Simulation summary

r²SCANh gives SrMg2Ga2N4 (Cm) a calculated smallest valence-to-conduction band separation at the same k-point of 3.03 eV, a calculated SOC-corrected band gap of 3.03 eV, a volumetric mass density of 4.80 g/cm³ and a decomposition energy ΔE_d (compound minus competing phases) of -28 meV atom⁻¹. In the lab, SrMg2Ga2N4 (tetragonal, I4/m) shows a density of 4.77 g/cm³ (173 K, calculated from X-ray cell). DFT-r2SCAN predicts that the (111) surface plane of CuAl2-type Ta2Ni (without spin polarization) has an E_vac − E_F of 4.2 eV. DFT-r2SCAN predicts that Mg4CdS5 (I-4m2, #119) has a volumetric mass density of 2.65 g/cm³, a decomposition energy ΔE_d (compound minus competing phases) of 27 meV atom⁻¹ and an atomisation energy per atom of 3.75 eV/atom. DFT-r2SCAN gives Bi2MnScO6 (P-1) a formation enthalpy of -2.1 eV/atom.